Relaxed structures from a DFT study of Pb on Si's site at the 90° Shockley partial in Si (Fd-3m)

They can include metastable forms and reference structures, such as a clean host or a free molecule. Learned potentials proposed many of the starting structures, and made any amorphous part.

The defect in the dipole's cell (PbSi575), relaxed in r2SCAN:
576
Lattice="18.8433 -18.9121 -0.0004 21.0148 18.9121 -0.0003 0 0 15.3992" pbc="T T T"
Si 23.085 -12.991 0.045
Si 18.675 -12.2 0.043
Si 25.257 -12.159 0.035
Si 11.947 -9.821 0.037
Si 18.639 -9.841 -0.002
Si 14.183 -9.03 0.003
Si 26.253 9.061 0.002
Si 21.785 9.855 -0.002
Si 28.494 9.859 0.037
Si 15.169 12.168 0.035
Si 21.752 12.215 0.042
Si 17.341 13.004 0.045
Si 21.011 -16.15 0.107
Si 16.567 -15.345 0.099
Si 16.461 -12.985 0.053
Si 7.474 -6.654 0.056
Si 9.705 -5.785 0.05
Si 9.695 -3.37 0.07
Si 31.773 -2.881 0.124
Si 5.066 -2.746 0.113
Si 35.373 2.762 0.116
Si 8.647 2.896 0.128
Si 30.965 3.463 0.096
Si 4.343 3.569 0.104
Si 30.762 5.845 0.057
Si 32.981 6.703 0.058
Si 23.967 13.004 0.052
Si 17.241 15.356 0.103
Si 23.868 15.363 0.098
Si 19.417 16.165 0.107
Si 37.946 -0.39 0.199
Si 2.481 0.405 0.2
Si 4.738 -0.391 0.265
Si 35.689 0.404 0.264
Si 31.323 -0.6 0.533
Si 9.089 0.618 0.534
Si 29.057 -0.665 1.43
Si 11.359 0.627 1.422
Si 15.743 -0.395 1.686
Si 22.411 -0.384 1.747
Si 18.004 0.397 1.747
Si 24.675 0.403 1.688
Si 26.369 -5.931 1.839
Si 26.432 -3.594 1.798
Si 13.148 -3.47 1.823
Si 19.899 -3.539 1.822
Si 28.657 -2.937 1.798
Si 15.449 -2.739 1.816
Si 22.134 -2.735 1.81
Si 18.281 2.746 1.81
Si 24.93 2.757 1.842
Si 11.775 2.909 1.781
Si 13.989 3.594 1.798
Si 20.516 3.553 1.823
Si 14.054 5.932 1.838
Si 15.301 -9.829 1.933
Si 21.948 -9.844 1.916
Si 28.522 -9.8 1.86
Si 17.532 -9.049 1.919
Si 24.144 -9.04 1.904
Si 30.74 -6.793 1.856
Si 17.561 -6.687 1.874
Si 24.163 -6.698 1.861
Si 19.794 -5.898 1.864
Si 13.086 -5.85 1.88
Si 20.628 5.912 1.864
Si 27.321 5.912 1.912
Si 16.258 6.704 1.861
Si 22.86 6.706 1.876
Si 9.687 6.796 1.857
Si 16.282 9.048 1.904
Si 22.896 9.069 1.919
Si 11.906 9.804 1.86
Si 18.477 9.856 1.916
Si 25.128 9.854 1.933
Si 17.703 -16.139 2.033
Si 19.898 -15.346 2.025
Si 13.107 -13.002 1.992
Si 19.79 -12.991 1.974
Si 15.331 -12.198 1.975
Si 21.987 -12.198 1.964
Si 10.817 -9.018 1.964
Si 10.828 -6.615 1.964
Si 32.916 -5.98 1.964
Si 6.317 -5.884 1.986
Si 32.855 -3.647 2.036
Si 6.244 -3.512 2.025
Si 34.986 -2.758 2.038
Si 8.465 -2.648 2.031
Si 5.44 2.769 2.04
Si 27.176 3.562 1.991
Si 7.568 3.66 2.041
Si 7.509 5.991 1.966
Si 29.601 6.635 1.97
Si 29.611 9.04 1.965
Si 18.44 12.211 1.963
Si 25.104 12.224 1.971
Si 20.637 13.007 1.973
Si 20.532 15.362 2.023
Si 22.729 16.156 2.03
Si 1.41 -0.396 2.118
Si 39.017 0.413 2.118
Si 32.036 2.674 2.077
Si 34.235 3.539 2.05
Si 34.625 -0.411 2.213
Si 5.805 0.422 2.214
Si 8.085 -0.311 2.393
Si 32.348 0.32 2.389
Si 12.373 -0.304 3.417
Si 28.037 0.315 3.405
Si 25.748 -0.398 3.588
Si 14.666 0.405 3.586
Si 29.658 -3.772 3.744
Si 16.551 -3.537 3.747
Si 23.202 -3.53 3.738
Si 18.812 -2.75 3.743
Si 25.425 -2.742 3.713
Si 12.024 -2.645 3.74
Si 19.078 -0.399 3.679
Si 21.333 0.41 3.679
Si 14.995 2.748 3.714
Si 17.216 3.54 3.738
Si 10.773 3.756 3.732
Si 18.643 -9.837 3.849
Si 25.227 -9.826 3.834
Si 27.424 -9.054 3.788
Si 20.857 -9.046 3.836
Si 14.199 -6.663 3.81
Si 20.886 -6.688 3.793
Si 27.426 -6.735 3.768
Si 29.649 -6.072 3.775
Si 16.453 -5.899 3.794
Si 23.1 -5.886 3.781
Si 28.392 2.657 3.782
Si 21.583 2.763 3.754
Si 23.835 3.553 3.765
Si 17.323 5.897 3.781
Si 23.964 5.919 3.798
Si 10.78 6.061 3.769
Si 12.999 6.737 3.767
Si 19.536 6.703 3.793
Si 26.212 6.715 3.831
Si 13.004 9.056 3.787
Si 19.57 9.061 3.836
Si 15.199 9.836 3.833
Si 21.784 9.856 3.848
Si 16.465 -12.983 3.906
Si 23.086 -12.991 3.895
Si 18.679 -12.197 3.894
Si 25.258 -12.159 3.885
Si 11.932 -9.843 3.888
Si 14.172 -9.043 3.853
Si 7.475 -6.649 3.907
Si 9.706 -5.783 3.901
Si 9.695 -3.368 3.92
Si 30.733 3.389 3.925
Si 30.723 5.804 3.906
Si 32.955 6.671 3.909
Si 26.246 9.086 3.866
Si 28.494 9.865 3.889
Si 15.169 12.17 3.883
Si 21.752 12.216 3.892
Si 17.341 13.004 3.894
Si 23.967 13.004 3.902
Si 23.869 15.363 3.947
Si 21.012 -16.149 3.958
Si 16.58 -15.342 3.958
Si 31.776 -2.888 3.976
Si 5.066 -2.746 3.963
Si 2.482 0.406 4.05
Si 35.392 2.764 3.981
Si 8.648 2.896 3.977
Si 4.344 3.569 3.954
Si 17.241 15.356 3.953
Si 19.418 16.165 3.956
Si 4.738 -0.39 4.115
Si 37.948 -0.39 4.05
Si 35.692 0.404 4.115
Si 31.334 -0.607 4.379
Si 9.089 0.618 4.383
Si 29.059 -0.618 5.258
Si 11.358 0.627 5.271
Si 15.74 -0.396 5.536
Si 24.672 0.407 5.536
Si 26.433 -3.588 5.646
Si 28.648 -2.902 5.628
Si 22.41 -0.384 5.597
Si 18.001 0.396 5.598
Si 11.773 2.908 5.63
Si 13.987 3.593 5.646
Si 28.523 -9.801 5.711
Si 30.744 -6.8 5.709
Si 17.56 -6.689 5.724
Si 24.166 -6.693 5.711
Si 13.085 -5.852 5.73
Si 19.793 -5.898 5.713
Si 26.372 -5.926 5.687
Si 13.147 -3.472 5.673
Si 19.9 -3.539 5.671
Si 15.447 -2.741 5.665
Si 22.136 -2.734 5.659
Si 18.272 2.746 5.664
Si 24.966 2.753 5.668
Si 27.272 3.484 5.697
Si 20.503 3.555 5.679
Si 14.054 5.93 5.686
Si 20.625 5.914 5.715
Si 27.336 5.869 5.733
Si 16.257 6.704 5.71
Si 22.857 6.708 5.727
Si 9.688 6.795 5.707
Si 11.908 9.799 5.713
Si 13.096 -13.013 5.839
Si 19.792 -12.99 5.825
Si 15.323 -12.205 5.823
Si 21.989 -12.196 5.814
Si 15.297 -9.835 5.782
Si 21.95 -9.842 5.766
Si 17.528 -9.052 5.768
Si 10.814 -9.022 5.814
Si 24.146 -9.037 5.754
Si 10.827 -6.617 5.814
Si 32.918 -5.982 5.814
Si 6.316 -5.881 5.837
Si 7.51 5.991 5.816
Si 29.596 6.634 5.817
Si 16.281 9.048 5.752
Si 29.609 9.039 5.814
Si 22.894 9.071 5.77
Si 18.476 9.857 5.765
Si 25.122 9.867 5.791
Si 18.44 12.211 5.812
Si 25.101 12.234 5.826
Si 20.637 13.008 5.822
Si 17.71 -16.138 5.888
Si 19.904 -15.345 5.877
Si 32.859 -3.65 5.888
Si 6.244 -3.51 5.875
Si 34.987 -2.756 5.888
Si 8.465 -2.647 5.882
Si 31.962 2.662 5.886
Si 5.442 2.769 5.889
Si 34.187 3.527 5.877
Si 7.569 3.66 5.89
Si 20.532 15.363 5.873
Si 22.729 16.158 5.879
Si 1.411 -0.395 5.968
Si 39.019 0.413 5.969
Si 34.62 -0.409 6.062
Si 5.806 0.423 6.064
Si 8.085 -0.31 6.244
Si 32.338 0.322 6.24
Si 12.371 -0.305 7.266
Si 28.048 0.313 7.258
Si 25.752 -0.395 7.433
Si 14.663 0.404 7.436
Si 19.078 -0.398 7.528
Si 21.333 0.411 7.527
Si 27.425 -9.052 7.637
Si 20.886 -6.688 7.642
Si 27.427 -6.732 7.616
Si 29.647 -6.057 7.616
Si 16.452 -5.9 7.643
Si 23.1 -5.885 7.63
Si 29.652 -3.75 7.578
Si 16.55 -3.538 7.596
Si 23.203 -3.528 7.587
Si 18.812 -2.75 7.592
Si 25.426 -2.739 7.562
Si 12.023 -2.646 7.59
Si 14.988 2.747 7.565
Si 28.399 2.656 7.592
Si 21.6 2.762 7.593
Si 17.205 3.541 7.589
Si 23.862 3.551 7.596
Si 10.773 3.755 7.582
Si 17.319 5.898 7.631
Si 23.968 5.915 7.644
Si 10.781 6.059 7.619
Si 13.001 6.731 7.617
Si 19.532 6.705 7.643
Si 13.007 9.049 7.636
Si 23.087 -12.99 7.745
Si 18.675 -12.199 7.743
Si 25.259 -12.158 7.735
Si 11.931 -9.847 7.737
Si 18.641 -9.839 7.698
Si 25.228 -9.825 7.683
Si 14.17 -9.046 7.702
Si 20.855 -9.046 7.686
Si 14.198 -6.665 7.659
Si 26.223 6.684 7.661
Si 19.567 9.063 7.686
Si 26.252 9.066 7.703
Si 15.2 9.833 7.682
Si 21.781 9.859 7.698
Si 28.492 9.863 7.737
Si 15.172 12.167 7.732
Si 21.75 12.219 7.742
Si 17.342 13.004 7.744
Si 21.018 -16.149 7.807
Si 16.56 -15.345 7.799
Si 16.46 -12.986 7.753
Si 7.473 -6.651 7.756
Si 9.704 -5.785 7.75
Si 9.694 -3.37 7.77
Si 31.777 -2.888 7.826
Si 5.066 -2.744 7.813
Si 35.362 2.761 7.815
Si 8.647 2.896 7.828
Si 30.73 3.383 7.775
Si 4.348 3.57 7.804
Si 30.719 5.799 7.752
Si 32.951 6.666 7.757
Si 23.962 13.013 7.752
Si 17.242 15.357 7.803
Si 23.867 15.369 7.798
Si 19.418 16.165 7.806
Si 37.945 -0.389 7.899
Si 2.483 0.405 7.9
Si 4.739 -0.39 7.966
Si 35.687 0.404 7.964
Si 31.333 -0.609 8.231
Si 9.089 0.618 8.234
Si 29.061 -0.622 9.114
Si 11.358 0.627 9.122
Si 15.739 -0.396 9.385
Si 22.41 -0.385 9.444
Si 18 0.396 9.445
Si 24.672 0.406 9.381
Si 30.745 -6.803 9.546
Si 26.372 -5.927 9.536
Si 26.433 -3.589 9.495
Si 13.147 -3.473 9.522
Si 19.899 -3.54 9.52
Si 28.649 -2.906 9.477
Si 15.447 -2.741 9.514
Si 22.135 -2.734 9.508
Si 18.272 2.746 9.506
Si 24.966 2.752 9.513
Si 11.773 2.908 9.482
Si 27.271 3.484 9.502
Si 13.987 3.593 9.5
Si 20.503 3.555 9.514
Si 14.053 5.93 9.539
Si 15.296 -9.836 9.631
Si 21.95 -9.842 9.615
Si 28.523 -9.803 9.558
Si 17.528 -9.052 9.617
Si 24.145 -9.037 9.603
Si 17.56 -6.69 9.573
Si 24.166 -6.694 9.56
Si 13.084 -5.853 9.579
Si 19.793 -5.899 9.562
Si 20.625 5.914 9.561
Si 27.336 5.868 9.579
Si 16.257 6.704 9.562
Si 22.858 6.708 9.572
Si 9.688 6.794 9.556
Si 16.281 9.048 9.604
Si 22.894 9.072 9.616
Si 11.909 9.796 9.556
Si 18.476 9.857 9.617
Si 25.122 9.866 9.625
Si 17.709 -16.138 9.725
Si 19.903 -15.346 9.72
Si 13.095 -13.014 9.687
Si 19.792 -12.99 9.672
Si 15.322 -12.206 9.671
Si 21.988 -12.196 9.663
Si 10.814 -9.023 9.663
Si 10.826 -6.618 9.663
Si 32.919 -5.987 9.662
Si 6.316 -5.882 9.686
Si 32.86 -3.655 9.735
Si 6.244 -3.51 9.725
Si 34.987 -2.757 9.738
Si 8.465 -2.647 9.731
Si 31.96 2.66 9.74
Si 5.442 2.769 9.74
Si 34.185 3.525 9.727
Si 7.57 3.66 9.741
Si 7.51 5.99 9.666
Si 29.595 6.633 9.663
Si 29.609 9.038 9.663
Si 18.44 12.211 9.663
Si 25.101 12.233 9.667
Si 20.636 13.008 9.674
Si 20.532 15.363 9.723
Si 22.729 16.158 9.731
Si 1.41 -0.395 9.818
Si 39.017 0.413 9.817
Si 34.619 -0.41 9.913
Si 5.806 0.423 9.914
Si 8.085 -0.311 10.094
Si 32.337 0.319 10.092
Si 12.373 -0.304 11.117
Si 28.041 0.309 11.108
Si 25.746 -0.399 11.28
Si 14.666 0.405 11.286
Si 29.662 -3.781 11.412
Si 16.55 -3.538 11.445
Si 23.2 -3.531 11.436
Si 18.811 -2.75 11.441
Si 25.422 -2.744 11.409
Si 12.024 -2.645 11.439
Si 19.076 -0.399 11.376
Si 21.329 0.41 11.373
Si 14.995 2.748 11.415
Si 28.392 2.658 11.403
Si 21.583 2.763 11.431
Si 17.216 3.54 11.439
Si 23.834 3.554 11.427
Si 10.773 3.756 11.433
Si 18.641 -9.838 11.547
Si 25.227 -9.827 11.532
Si 27.424 -9.056 11.485
Si 20.856 -9.047 11.535
Si 14.198 -6.664 11.508
Si 20.885 -6.689 11.491
Si 27.427 -6.737 11.463
Si 29.652 -6.079 11.458
Si 16.452 -5.9 11.493
Si 23.099 -5.887 11.48
Si 17.322 5.897 11.481
Si 23.965 5.919 11.49
Si 10.78 6.061 11.47
Si 12.999 6.736 11.468
Si 19.536 6.703 11.492
Si 26.214 6.71 11.494
Si 13.004 9.055 11.487
Si 19.569 9.061 11.536
Si 26.247 9.082 11.541
Si 15.199 9.834 11.534
Si 21.783 9.856 11.548
Si 16.577 -15.343 11.64
Si 16.464 -12.984 11.6
Si 23.085 -12.992 11.594
Si 18.677 -12.198 11.591
Si 25.258 -12.16 11.584
Si 11.932 -9.845 11.586
Si 14.171 -9.045 11.552
Si 7.474 -6.651 11.605
Si 9.705 -5.784 11.599
Si 9.695 -3.369 11.619
Si 35.389 2.762 11.65
Si 30.729 3.388 11.628
Si 30.722 5.802 11.599
Si 32.954 6.668 11.606
Si 28.494 9.863 11.586
Si 15.169 12.168 11.584
Si 21.752 12.216 11.592
Si 17.341 13.004 11.595
Si 23.966 13.004 11.602
Si 23.868 15.363 11.648
Si 21.011 -16.15 11.656
Si 31.78 -2.9 11.674
Si 5.066 -2.746 11.663
Si 37.946 -0.391 11.749
Si 2.482 0.405 11.75
Si 8.647 2.896 11.679
Si 4.343 3.569 11.654
Si 17.241 15.356 11.653
Si 19.417 16.165 11.657
Si 4.738 -0.391 11.815
Si 35.689 0.404 11.814
Si 31.338 -0.623 12.081
Si 9.09 0.618 12.084
Si 29.06 -0.689 12.926
Si 11.359 0.627 12.972
Si 15.742 -0.395 13.235
Si 24.666 0.403 13.226
Si 27.175 3.545 13.217
Si 26.422 -3.601 13.341
Si 28.647 -2.956 13.305
Si 22.405 -0.385 13.292
Si 18.004 0.396 13.296
Si 24.926 2.755 13.339
Si 11.775 2.909 13.331
Si 13.989 3.594 13.348
Si 28.522 -9.801 13.41
Si 30.741 -6.796 13.404
Si 17.56 -6.688 13.422
Si 24.161 -6.701 13.409
Si 13.086 -5.85 13.429
Si 19.792 -5.899 13.412
Si 26.368 -5.937 13.384
Si 13.148 -3.471 13.372
Si 19.898 -3.54 13.369
Si 15.449 -2.74 13.365
Si 22.133 -2.736 13.357
Si 18.281 2.746 13.36
Si 20.516 3.553 13.371
Si 14.054 5.932 13.388
Si 20.628 5.912 13.412
Si 27.323 5.897 13.406
Si 16.258 6.704 13.411
Si 22.86 6.706 13.422
Si 9.687 6.796 13.406
Si 11.906 9.802 13.41
Si 13.103 -13.008 13.535
Si 19.789 -12.992 13.523
Si 15.328 -12.202 13.52
Si 21.986 -12.199 13.513
Si 15.3 -9.831 13.481
Si 21.947 -9.846 13.465
Si 17.53 -9.05 13.467
Si 10.816 -9.02 13.512
Si 24.143 -9.043 13.452
Si 10.827 -6.616 13.512
Si 32.917 -5.984 13.515
Si 6.317 -5.884 13.536
Si 7.509 5.991 13.516
Si 29.6 6.628 13.513
Si 16.281 9.048 13.454
Si 29.61 9.035 13.513
Si 22.896 9.069 13.467
Si 18.477 9.856 13.466
Si 25.127 9.854 13.481
Si 18.44 12.211 13.513
Si 25.104 12.224 13.521
Si 20.637 13.007 13.523
Si 17.703 -16.139 13.579
Si 19.898 -15.347 13.573
Si 32.858 -3.652 13.591
Si 6.244 -3.512 13.574
Si 34.986 -2.756 13.588
Si 8.465 -2.648 13.581
Si 32.022 2.668 13.56
Si 5.44 2.769 13.589
Si 34.228 3.531 13.557
Si 7.568 3.66 13.591
Si 20.532 15.362 13.573
Si 22.729 16.156 13.58
Si 1.41 -0.397 13.668
Si 39.017 0.413 13.667
Si 34.618 -0.409 13.763
Si 5.805 0.422 13.764
Si 8.085 -0.311 13.943
Si 32.336 0.324 13.94
Si 28.012 0.092 14.929
Si 12.373 -0.304 14.966
Si 25.708 -0.443 15.127
Si 14.667 0.405 15.136
Si 19.082 -0.397 15.228
Si 21.337 0.411 15.227
Si 27.424 -9.052 15.337
Si 20.878 -6.696 15.342
Si 27.426 -6.732 15.316
Si 29.647 -6.06 15.317
Si 16.458 -5.894 15.343
Si 23.091 -5.901 15.33
Si 29.651 -3.756 15.278
Si 16.554 -3.533 15.296
Si 23.184 -3.55 15.287
Si 25.401 -2.775 15.262
Si 18.814 -2.747 15.292
Si 12.024 -2.645 15.289
Pb 28.451 2.649 15.305
Si 14.995 2.748 15.264
Si 21.605 2.763 15.292
Si 17.216 3.54 15.288
Si 23.866 3.555 15.297
Si 10.773 3.756 15.282
Si 17.323 5.897 15.331
Si 23.966 5.917 15.344
Si 10.78 6.061 15.319
Si 12.999 6.737 15.318
Si 19.537 6.702 15.342
Si 13.004 9.056 15.337
Si 25.227 -9.826 15.383
Si 20.853 -9.052 15.385
Si 14.205 -6.654 15.359
Si 26.221 6.679 15.36
Si 19.57 9.061 15.385
Si 15.199 9.834 15.384
